Computed values

According to GGA-PBEsol, Ga3Al2As5 [#44] has a hole effective mass mh* harmonically averaged over directions of 0.139 m0.
At the PBE+D3(BJ) level, anti-CdCl2-type Cs2O (biaxial ε∥ = -3.6%, (0001) plane) (remark: doubtful) shows a hole effective mass mh* harmonically averaged over directions of 2.140 m0.
According to PBE+D3(BJ), SnSi4C5 [#160] (biaxial ε∥ = -0.75%, (10-10) plane) has a hole effective mass mh* harmonically averaged over directions of 0.602 m0.
At the GLLB-SC level, Sn3GeO4 [#8] (at 8 gigapascals) shows a hole effective mass mh* harmonically averaged over directions of 1.065 m0.
At the GGA-PBEsol level, Ba2SrTi3O9 [Cmmm] (+2.4% uniaxial strain along [100]) shows a hole effective mass mh* harmonically averaged over directions of 1.167 m0, an E_strain of 5.966 meV/atom and a tension-positive uniaxial stress of 6.643 GPa.
According to GGA-PBEsol, Sr2CaGa3Sn3H3 [#146] has a hole effective mass mh* harmonically averaged over directions of 0.074 m0, a GH of 33.47 GPa, a polycrystalline Young's modulus (Hill) of 80.44 GPa, a single-crystal elastic constant C11 of 117.4 GPa and a single-crystal elastic constant C12 of 31.93 GPa.
According to GGA-PBEsol, Sr2HfTiO6 [#225] (biaxial ε∥ = +2.4%, (001) plane) has a hole effective mass mh* harmonically averaged over directions of 1.226 m0, an E_strain of 16.36 meV/atom and a ⟨σ∥⟩ (tension positive) of 8.395 GPa.
According to r²SCAN, Sn2BiTaO6 [R-3] has a hole effective mass mh* harmonically averaged over directions of 0.582 m0.
At the GGA-PBEsol level, Li2TaNbO6 [#148] (uniaxial strain ε = -0.5% along [11-20]) (remark: doubtful) shows a hole effective mass mh* harmonically averaged over directions of 1.682 m0.
At the r²SCAN level, K2PtC2 [#164] (remark: doubtful) shows a hole effective mass mh* harmonically averaged over directions of 0.471 m0.
At the GGA-PBE level, YGaAl4N6 [Cm] (+0.5% biaxial strain in the (001) plane) (remark: doubtful) shows a hole effective mass mh* harmonically averaged over directions of 2.207 m0.
According to GGA-PBEsol, Ge4SSe2Te [Pm] (-1% biaxial strain in the (001) plane) has a hole effective mass mh* harmonically averaged over directions of 0.258 m0.